amorphous InGaZnO4 generated with a cooling rate of 3 K/ps, Ga atom (bonded to 4 O at 1.77 to 1.94 Å), melt-quench model no. 7, without defects by DFT (r2SCAN) (remark: such values missed their lab check; a learned potential made the glass) → ⁷¹Ga quadrupolar coupling constant C_Q 27.0 MHz, quadrupolar asymmetry 0.63